Simulation summary

PET-OMAD-S (machine-learned potential) run on GeSc2Te4 (space group I-4m2), (100) surface, 8.9 Å film finished: surface formation energy = 0.3 J/m2
PET-OMAD-S (machine-learned potential) run on Hg2K(110) slab (space group Imma, No. 74), 8.6 Å film finished: surface formation energy = 0.3 J/m2
Tersoff (force field) run on CSi3(11-20) slab (space group R3m, No. 160), 9.9 Å film finished: surface formation energy = 0.9 J/m2
PET-OMat-S (machine-learned potential) run on VTiO4(100) slab (space group Cmmm, No. 65), 12.9 Å film finished: surface formation energy = 0.3 J/m2
r²SCAN run on TiGeO4(001) slab (space group P-421m, No. 113), 17.6 Å film (remark: doubtful: it includes the strain energy of another functional's geometry) finished: surface formation energy = 2.2 J/m2
GGA-PBEsol run on fluorite-type LuH2(110) slab, 8.8 Å film finished: surface formation energy = 1.4 J/m2
MACE-MPA-0 (machine-learned potential) run on SnSiC2(11-20) slab (space group P63mc, No. 186), 8.4 Å film finished: surface formation energy = 1.2 J/m2
PET-OMat-S (machine-learned potential) run on InAlAsSb (space group R3m), (11-20) surface, 6.5 Å film finished: surface formation energy = 0.4 J/m2
PET-MAD-S 1.6 (machine-learned potential) run on Ti2HfN3(001) slab (space group Immm, No. 71), 18.5 Å film finished: surface formation energy = 3.0 J/m2
r2SCAN+SOC run on CaPtGa (space group Pnma), (010) surface, 4.4 Å film (remark: doubtful: it includes the strain energy of another functional's geometry) finished: surface formation energy = 1.0 J/m2
GGA-PBEsol run on KSbO2(001) slab (space group C2/c, No. 15), 9.2 Å film finished: surface formation energy = 0.3 J/m2
vdW-DF-C09 run on stumpflite (PtSb), (10-10) surface, 7.3 Å film (remark: doubtful: it includes the strain energy of another functional's geometry) finished: surface formation energy = 1.0 J/m2
vdW-DF run on B2NP(11-20) slab (space group R3m, No. 160), 4.3 Å film (remark: doubtful: it includes the strain energy of another functional's geometry) finished: surface formation energy = 0.9 J/m2
r2SCAN+rVV10 run on AlCuCoTi(110) slab (space group P4mm, No. 99), 9.9 Å film (remark: doubtful: it includes the strain energy of another functional's geometry) finished: surface formation energy = 2.1 J/m2
GGA-PBE run on PdPtGeSi(010) slab (space group Pmc21, No. 26), 6.2 Å film finished: surface formation energy = 1.6 J/m2
GGA-PBEsol run on BaCsI3(010) slab (space group Pnma, No. 62), 10.5 Å film finished: surface formation energy = 0.2 J/m2